Calculated properties

HISS run on O-vacancy defect near the Hf0.5Zr0.5O2(100) (orthorhombic)/SiO2 (amorphous) interface, 2.1 Å into the amorphous SiO2 from interface 2, at a site bonded to 2 Si (remark: one site in one model; a metastable level in HSE06; not converged with the cell's size; the same calculation in HSE06 missed its lab check) finished: ε(+2/+1) − E_VBM (orthorhombic Hf0.5Zr0.5O2) = 2.94 eV